Computed values

Within transition-state theory on r²SCAN-D4//PBE0-D3(BJ), the gas-phase reaction Si(NMe2)3(NEtMe) → SiH(NMe2)3 + MeN=CHMe (remark: not checked against measurements) is found to have a log10 of the high-pressure-limit unimolecular rate constant k∞ in s⁻¹ at 200 °C of -19.5, a log10 of the high-pressure-limit unimolecular rate constant k∞ in s⁻¹ at 300 °C of -13.9 and a log10 of the high-pressure-limit unimolecular rate constant k∞ in s⁻¹ at 400 °C of -9.9.

Within transition-state theory on CCSD(T)//PBE0-D3(BJ), the gas-phase reaction SnMe3(OiPr) → SnMe3(OH) + propene (remark: not checked against measurements) is found to have a log10 of the high-pressure-limit unimolecular rate constant k∞ in s⁻¹ at 200 °C of -15.0, a log10 of the high-pressure-limit unimolecular rate constant k∞ in s⁻¹ at 300 °C of -9.9 and a log10 of the high-pressure-limit unimolecular rate constant k∞ in s⁻¹ at 400 °C of -6.4.

the gas-phase reaction RuHBr2 → RuBr + HBr was studied in transition-state theory on r²SCAN-D4//PBE0-D3(BJ) (remark: not checked against measurements; the saddle lies below the separated products; spin-orbit coupling is treated only roughly), where its log10 of the high-pressure-limit unimolecular rate constant k∞ in s⁻¹ at 200 °C equals -11.2, its log10 of the high-pressure-limit unimolecular rate constant k∞ in s⁻¹ at 300 °C equals -6.4 and its log10 of the high-pressure-limit unimolecular rate constant k∞ in s⁻¹ at 400 °C equals -3.0.

Within transition-state theory on ωB97M-V//PBE0-D3(BJ), the gas-phase reaction GaMe2(StBu) → GaMe2(SH) + Me2C=CH2 (remark: not checked against measurements) is found to have a log10 of the high-pressure-limit unimolecular rate constant k∞ in s⁻¹ at 200 °C of -12.6, a log10 of the high-pressure-limit unimolecular rate constant k∞ in s⁻¹ at 300 °C of -7.9 and a log10 of the high-pressure-limit unimolecular rate constant k∞ in s⁻¹ at 400 °C of -4.5.

the gas-phase reaction PH2(NEtMe) → PH2(NHMe) + C2H4 was studied in transition-state theory on ωB97M(2)//PBE0-D3(BJ) (remark: not checked against measurements), where its log10 of the high-pressure-limit unimolecular rate constant k∞ in s⁻¹ at 200 °C equals -18.9, its log10 of the high-pressure-limit unimolecular rate constant k∞ in s⁻¹ at 300 °C equals -13.3 and its log10 of the high-pressure-limit unimolecular rate constant k∞ in s⁻¹ at 400 °C equals -9.3.

Within transition-state theory on ωB97M(2)//PBE0-D3(BJ), the gas-phase reaction Zr(iPr)Cl3 → ZrHCl3 + propene (remark: not checked against measurements; the saddle lies below the separated products) is found to have a log10 of the high-pressure-limit unimolecular rate constant k∞ in s⁻¹ at 200 °C of -0.7, a log10 of the high-pressure-limit unimolecular rate constant k∞ in s⁻¹ at 300 °C of 1.7 and a log10 of the high-pressure-limit unimolecular rate constant k∞ in s⁻¹ at 400 °C of 3.4.

the gas-phase reaction Sc(nPr)3 → ScH(nPr)2 + propene was studied in transition-state theory on CCSD(T)//PBE0-D3(BJ) (remark: not checked against measurements; the saddle lies below the separated products), where its log10 of the high-pressure-limit unimolecular rate constant k∞ in s⁻¹ at 200 °C equals 4.7, its log10 of the high-pressure-limit unimolecular rate constant k∞ in s⁻¹ at 300 °C equals 6.2 and its log10 of the high-pressure-limit unimolecular rate constant k∞ in s⁻¹ at 400 °C equals 7.3.

Within transition-state theory on r²SCAN-D4//PBE0-D3(BJ), the gas-phase reaction Sn(NHtBu)4 → Sn(NH2)(NHtBu)3 + Me2C=CH2 (remark: not checked against measurements) is found to have a log10 of the high-pressure-limit unimolecular rate constant k∞ in s⁻¹ at 200 °C of -15.3, a log10 of the high-pressure-limit unimolecular rate constant k∞ in s⁻¹ at 300 °C of -10.4 and a log10 of the high-pressure-limit unimolecular rate constant k∞ in s⁻¹ at 400 °C of -6.9.

Within transition-state theory on r²SCAN-D4//ωB97M-V, the gas-phase reaction W(NtBu)2(OtBu)2 → W(NtBu)2(OH)(OtBu) + Me2C=CH2 (remark: not checked against measurements) is found to have a log10 of the high-pressure-limit unimolecular rate constant k∞ in s⁻¹ at 200 °C of -7.4, a log10 of the high-pressure-limit unimolecular rate constant k∞ in s⁻¹ at 300 °C of -3.6 and a log10 of the high-pressure-limit unimolecular rate constant k∞ in s⁻¹ at 400 °C of -0.9.

Within transition-state theory on CCSD(T)//PBE0-D3(BJ), the gas-phase reaction PH2(OH) → PH + H2O (remark: not checked against measurements; the products need a change of spin) is found to have a log10 of the high-pressure-limit unimolecular rate constant k∞ in s⁻¹ at 200 °C of -16.8, a log10 of the high-pressure-limit unimolecular rate constant k∞ in s⁻¹ at 300 °C of -11.4 and a log10 of the high-pressure-limit unimolecular rate constant k∞ in s⁻¹ at 400 °C of -7.7.

Within transition-state theory on r²SCAN-D4//PBE0-D3(BJ), the gas-phase reaction InMe2(vinyl) → InHMe2 + C2H2 (remark: not checked against measurements) is found to have a log10 of the high-pressure-limit unimolecular rate constant k∞ in s⁻¹ at 200 °C of -9.6, a log10 of the high-pressure-limit unimolecular rate constant k∞ in s⁻¹ at 300 °C of -5.6 and a log10 of the high-pressure-limit unimolecular rate constant k∞ in s⁻¹ at 400 °C of -2.7.

Within transition-state theory on CCSD(T)//PBE0-D3(BJ), the gas-phase reaction Ga(NEt2) → Ga(NHEt) + C2H4 (remark: not checked against measurements; a lower saddle may have been missed) is found to have a log10 of the high-pressure-limit unimolecular rate constant k∞ in s⁻¹ at 200 °C of -17.1, a log10 of the high-pressure-limit unimolecular rate constant k∞ in s⁻¹ at 300 °C of -11.7 and a log10 of the high-pressure-limit unimolecular rate constant k∞ in s⁻¹ at 400 °C of -7.9.

Within transition-state theory on ωB97M(2)//PBE0-D3(BJ), the gas-phase reaction Mo(NEtMe)5 → MoH(NEtMe)4 + MeN=CHMe (remark: not checked against measurements) is found to have a log10 of the high-pressure-limit unimolecular rate constant k∞ in s⁻¹ at 200 °C of -0.2, a log10 of the high-pressure-limit unimolecular rate constant k∞ in s⁻¹ at 300 °C of 2.1 and a log10 of the high-pressure-limit unimolecular rate constant k∞ in s⁻¹ at 400 °C of 3.7.

Within transition-state theory on PBE0-D3(BJ), the gas-phase reaction Ta(NtBu)H(NMe2)2 → Ta(NtBu)(NMe2) + HNMe2 (remark: not checked against measurements; the saddle lies below the separated products) is found to have a log10 of the high-pressure-limit unimolecular rate constant k∞ in s⁻¹ at 200 °C of -18.5, a log10 of the high-pressure-limit unimolecular rate constant k∞ in s⁻¹ at 300 °C of -12.0 and a log10 of the high-pressure-limit unimolecular rate constant k∞ in s⁻¹ at 400 °C of -7.5.

Within transition-state theory on r²SCAN-D4//PBE0-D3(BJ), the gas-phase reaction Ta(NEtMe)5 → Ta(NHMe)(NEtMe)4 + C2H4 (remark: not checked against measurements) is found to have a log10 of the high-pressure-limit unimolecular rate constant k∞ in s⁻¹ at 200 °C of -15.3, a log10 of the high-pressure-limit unimolecular rate constant k∞ in s⁻¹ at 300 °C of -10.3 and a log10 of the high-pressure-limit unimolecular rate constant k∞ in s⁻¹ at 400 °C of -6.8.

the gas-phase reaction SiCl3(NHEt) → SiHCl3 + HN=CHMe was studied in transition-state theory on r²SCAN-D4//PBE0-D3(BJ) (remark: not checked against measurements), where its log10 of the high-pressure-limit unimolecular rate constant k∞ in s⁻¹ at 200 °C equals -18.3, its log10 of the high-pressure-limit unimolecular rate constant k∞ in s⁻¹ at 300 °C equals -12.9 and its log10 of the high-pressure-limit unimolecular rate constant k∞ in s⁻¹ at 400 °C equals -9.0.

Within transition-state theory on CCSD(T)//PBE0-D3(BJ), the gas-phase reaction BH2(OEt) → BH2(OH) + C2H4 (remark: not checked against measurements) is found to have a log10 of the high-pressure-limit unimolecular rate constant k∞ in s⁻¹ at 200 °C of -16.5, a log10 of the high-pressure-limit unimolecular rate constant k∞ in s⁻¹ at 300 °C of -11.2 and a log10 of the high-pressure-limit unimolecular rate constant k∞ in s⁻¹ at 400 °C of -7.5.

the gas-phase reaction BH2(OMe) → BH + MeOH was studied in transition-state theory on ωB97M-V//PBE0-D3(BJ) (remark: not checked against measurements; the saddle lies below the separated products), where its log10 of the high-pressure-limit unimolecular rate constant k∞ in s⁻¹ at 200 °C equals -37.5, its log10 of the high-pressure-limit unimolecular rate constant k∞ in s⁻¹ at 300 °C equals -27.9 and its log10 of the high-pressure-limit unimolecular rate constant k∞ in s⁻¹ at 400 °C equals -21.5.

Within transition-state theory on PBE0-D3(BJ), the gas-phase reaction SiMe3(NEtMe) → SiHMe3 + MeN=CHMe (remark: not checked against measurements) is found to have a log10 of the high-pressure-limit unimolecular rate constant k∞ in s⁻¹ at 200 °C of -21.8, a log10 of the high-pressure-limit unimolecular rate constant k∞ in s⁻¹ at 300 °C of -15.7 and a log10 of the high-pressure-limit unimolecular rate constant k∞ in s⁻¹ at 400 °C of -11.4.

the gas-phase reaction Si3H8 → Si(SiH3)2 + H2 was studied in transition-state theory on PBE0-D3(BJ) (remark: not checked against measurements; the saddle lies below the separated products), where its log10 of the high-pressure-limit unimolecular rate constant k∞ in s⁻¹ at 200 °C equals -8.9, its log10 of the high-pressure-limit unimolecular rate constant k∞ in s⁻¹ at 300 °C equals -4.3 and its log10 of the high-pressure-limit unimolecular rate constant k∞ in s⁻¹ at 400 °C equals -1.4.

the gas-phase reaction Si(NHtBu)(OMe)3 → Si(NH2)(OMe)3 + Me2C=CH2 was studied in transition-state theory on ωB97M(2)//PBE0-D3(BJ) (remark: not checked against measurements), where its log10 of the high-pressure-limit unimolecular rate constant k∞ in s⁻¹ at 200 °C equals -19.8, its log10 of the high-pressure-limit unimolecular rate constant k∞ in s⁻¹ at 300 °C equals -13.9 and its log10 of the high-pressure-limit unimolecular rate constant k∞ in s⁻¹ at 400 °C equals -9.8.

Within transition-state theory on ωB97M(2)//PBE0-D3(BJ), the gas-phase reaction TiCpEt3 → TiCpHEt2 + C2H4 (remark: not checked against measurements) is found to have a log10 of the high-pressure-limit unimolecular rate constant k∞ in s⁻¹ at 200 °C of -1.6, a log10 of the high-pressure-limit unimolecular rate constant k∞ in s⁻¹ at 300 °C of 1.0 and a log10 of the high-pressure-limit unimolecular rate constant k∞ in s⁻¹ at 400 °C of 2.8.

the gas-phase reaction Si(iBu)4 → SiH(iBu)3 + Me2C=CH2 was studied in transition-state theory on ωB97M-V//PBE0-D3(BJ) (remark: not checked against measurements), where its log10 of the high-pressure-limit unimolecular rate constant k∞ in s⁻¹ at 200 °C equals -23.2, its log10 of the high-pressure-limit unimolecular rate constant k∞ in s⁻¹ at 300 °C equals -16.6 and its log10 of the high-pressure-limit unimolecular rate constant k∞ in s⁻¹ at 400 °C equals -12.0.

Within transition-state theory on r²SCAN-D4//PBE0-D3(BJ), the gas-phase reaction ZnH(OSiMe3) → Zn + SiMe3(OH) (remark: not checked against measurements) is found to have a log10 of the high-pressure-limit unimolecular rate constant k∞ in s⁻¹ at 200 °C of -16.2, a log10 of the high-pressure-limit unimolecular rate constant k∞ in s⁻¹ at 300 °C of -11.0 and a log10 of the high-pressure-limit unimolecular rate constant k∞ in s⁻¹ at 400 °C of -7.3.

the gas-phase reaction SnMe(NMe2)3 → SnHMe(NMe2)2 + MeN=CH2 was studied in transition-state theory on PBE0-D3(BJ) (remark: not checked against measurements), where its log10 of the high-pressure-limit unimolecular rate constant k∞ in s⁻¹ at 200 °C equals -12.8, its log10 of the high-pressure-limit unimolecular rate constant k∞ in s⁻¹ at 300 °C equals -8.2 and its log10 of the high-pressure-limit unimolecular rate constant k∞ in s⁻¹ at 400 °C equals -5.0.

Within transition-state theory on ωB97M(2)//ωB97M-V, the gas-phase reaction GeH3Br → GeH2 + HBr (remark: not checked against measurements; the saddle lies below the separated products) is found to have a log10 of the high-pressure-limit unimolecular rate constant k∞ in s⁻¹ at 200 °C of -10.9, a log10 of the high-pressure-limit unimolecular rate constant k∞ in s⁻¹ at 300 °C of -6.5 and a log10 of the high-pressure-limit unimolecular rate constant k∞ in s⁻¹ at 400 °C of -3.4.

the gas-phase reaction Si(OEt)4 → Si(OH)(OEt)3 + C2H4 was studied in transition-state theory on r²SCAN-D4//PBE0-D3(BJ) (remark: not checked against measurements), where its log10 of the high-pressure-limit unimolecular rate constant k∞ in s⁻¹ at 200 °C equals -12.9, its log10 of the high-pressure-limit unimolecular rate constant k∞ in s⁻¹ at 300 °C equals -8.1 and its log10 of the high-pressure-limit unimolecular rate constant k∞ in s⁻¹ at 400 °C equals -4.7.

the gas-phase reaction AlH2(NEtMe) → AlH3 + MeN=CHMe was studied in transition-state theory on ωB97M-V//PBE0-D3(BJ) (remark: not checked against measurements; the saddle lies below the separated products), where its log10 of the high-pressure-limit unimolecular rate constant k∞ in s⁻¹ at 200 °C equals -3.0, its log10 of the high-pressure-limit unimolecular rate constant k∞ in s⁻¹ at 300 °C equals -0.2 and its log10 of the high-pressure-limit unimolecular rate constant k∞ in s⁻¹ at 400 °C equals 1.8.

the gas-phase reaction Zr(NMe2)4 → ZrH(NMe2)3 + MeN=CH2 was studied in transition-state theory on ωB97M(2)//PBE0-D3(BJ) (remark: not checked against measurements; the saddle lies below the separated products), where its log10 of the high-pressure-limit unimolecular rate constant k∞ in s⁻¹ at 200 °C equals -6.1, its log10 of the high-pressure-limit unimolecular rate constant k∞ in s⁻¹ at 300 °C equals -2.7 and its log10 of the high-pressure-limit unimolecular rate constant k∞ in s⁻¹ at 400 °C equals -0.3.

Within transition-state theory on CCSD(T)//PBE0-D3(BJ), the gas-phase reaction In(iBu)3 → InH(iBu)2 + Me2C=CH2 (remark: not checked against measurements) is found to have a log10 of the high-pressure-limit unimolecular rate constant k∞ in s⁻¹ at 200 °C of -1.8, a log10 of the high-pressure-limit unimolecular rate constant k∞ in s⁻¹ at 300 °C of 0.8 and a log10 of the high-pressure-limit unimolecular rate constant k∞ in s⁻¹ at 400 °C of 2.6.

the gas-phase reaction ZrCl3(OEt) → ZrCl3(OH) + C2H4 was studied in transition-state theory on CCSD(T)//PBE0-D3(BJ) (remark: not checked against measurements), where its log10 of the high-pressure-limit unimolecular rate constant k∞ in s⁻¹ at 200 °C equals -14.9, its log10 of the high-pressure-limit unimolecular rate constant k∞ in s⁻¹ at 300 °C equals -9.9 and its log10 of the high-pressure-limit unimolecular rate constant k∞ in s⁻¹ at 400 °C equals -6.3.

the gas-phase reaction TiHBr3 → TiBr2 + HBr was studied in transition-state theory on ωB97M-V//PBE0-D3(BJ) (remark: not checked against measurements; the functionals disagree widely; spin-contaminated; the products need a change of spin), where its log10 of the high-pressure-limit unimolecular rate constant k∞ in s⁻¹ at 200 °C equals -6.5, its log10 of the high-pressure-limit unimolecular rate constant k∞ in s⁻¹ at 300 °C equals -2.8 and its log10 of the high-pressure-limit unimolecular rate constant k∞ in s⁻¹ at 400 °C equals -0.3.